First-principles data

transition-state theory with Eckart tunneling on ωB97M-V//ωB97X-D3(BJ) gives the gas-phase reaction Hf(CH3O)3Cp + SiF(OH)(OSiH3)2 → Hf(OSiF(OSiH3)2)(CH3O)2Cp + CH3OH (second reactant: a molecular model of a silanol beside a fluoride; surface modeled: silica) (remark: not checked against measurements; overstated, as the saddle lies below the reactants) a log10 of the rate constant in cm³ molecule⁻¹ s⁻¹ (100 °C, high-pressure limit) of -12.3, a log10 of the rate constant in cm³ molecule⁻¹ s⁻¹ (200 °C, high-pressure limit) of -13.6, a log10 of the rate constant in cm³ molecule⁻¹ s⁻¹ (300 °C, high-pressure limit) of -14.5 and a log10 of the rate constant in cm³ molecule⁻¹ s⁻¹ (400 °C, high-pressure limit) of -15.0.